MACE-MPA-0 (machine-learned potential) run on Hg1 Ir4 Tl3 [P4/mmm] finished: bulk modulus = 163 GPa
PBEsol+D3 run on Ga3Al5PAs7 [R3m], at 4.5 GPa finished: mean electron mass = 0.33 m_e
PBEsol run on Co7 Pt1 [P-6m2] finished: calculated band gap = 0.0 eV
BEEF-vdW run on WCo2Ni [P4/mmm], +1.2% uniaxial strain along [001] (remark: doubtful: the average over energy may be far from the value at the Fermi level itself, and can even change the other way) finished: density of states within about 0.2 eV of the Fermi level = 0.599 states/eV per atom
HSE06 run on Ti2CSn [Ama2] finished: calculated band gap = 0.0 eV
HSE06 run on Ir3 Mg4 [R-3m] (remark: doubtful: it relaxed to a cell whose proportions differ from the given one's by over 8%) finished: energy of formation = -0.2 eV/atom
PBEsol run on Ca2 Co3 Ni1 Si4 [C222], at the lattice parameters of Yb2Co3NiSi4 finished: calculated band gap = 0.0 eV
PBEsol+SOC run on 4H-SiC finished: calculated smallest direct gap = 3.243 eV; vs experimental value: SiC (cubic, F-43m): smallest direct gap = 6.0 eV (300 K)
OFR2 run on Pd6 Sb1 Y1 [P4/mmm], +2.4% uniaxial deformation along [001] finished: calculated band gap = 0.0 eV
PET-OMAD-S (machine-learned potential) run on W2Pt3 [I4/mmm] (remark: without LO-TO splitting) finished: top optical phonon = 194 cm-1
PBEsol run on ordered Mg0.5Cd0.5O [Pmmn] finished: calculated band gap = 1.0 eV
r²SCAN run on Co1 Mg1 Ni3 O8 [R-3m] finished: volume = 10 Å³/atom
PBEsol run on Al4 In1 N7 Sc2 [R3m], +2% equibiaxial strain in (0001) finished: hole mass (harmonic mean over directions) = 0.722 m_e, energy relative to the unstrained cell = 10.07 meV/atom, mean in-plane stress, positive in tension = 6.560 GPa
CHGNet 0.3.0 (machine-learned potential) run on Ag3 Cu1 Ru2 [Amm2], +0.75% equibiaxial strain in (001) finished: energy relative to the unstrained cell = 1.054 meV/atom, mean in-plane stress, positive in tension = 1.416 GPa
PBEsol run on C4 Hf1 Mo1 Nb2 [C2/m], -0.75% uniaxial deformation along [001] finished: volume = 11 Å³/atom
r²SCAN run on Ni3Fe [I4/mmm] finished: bulk modulus = 209 GPa
optB88-vdW run on Chevrel-phase Mo6AgSe8 finished: calculated band gap = 0.0 eV; vs experimental value: band gap = 0 eV (Chevrel phase, a metal, no gap)
PET-OMAD-S (machine-learned potential) run on Cu2 Hf1 Sc1 Si2 [P21/m] (remark: without LO-TO splitting) finished: top optical phonon = 370 cm-1
WC run on Ag9 Li1 [Pmmm] finished: calculated band gap = 0.0 eV
rVV10 run on C8H18N2O4 [C2/m] (remark: without LO-TO splitting) finished: top optical phonon = 3046 cm-1
PBEsol run on Co1 Ni2 O4 [Fd-3m], at the lattice parameters of CoFe2O4 (remark: doubtful) finished: density of states within about 0.4 eV of the Fermi level = 0.396 states/eV per atom, spin polarisation near the Fermi level = -80.47 %, largest spin moment on one atom = 2.284 μB
rev-vdW-DF2 run on Ge1 S2 Se2 Sn1 [Cm], -1% equibiaxial strain in (100) finished: calculated band gap = 0.2 eV
r²SCAN run on Bi2AlS4I [C2/m] finished: onset of strong absorption (10 per μm) = 2.651 eV, reflectance at 589 nm = 30.93 %, refractive index at 589 nm = 3.505, extinction coefficient at 589 nm = 0.079, refractive index at 193 nm = 1.366, extinction coefficient at 193 nm = 1.382
HSEsol run on Ag4 Au4 Cu1 [I-42m] finished: calculated band gap = 0.0 eV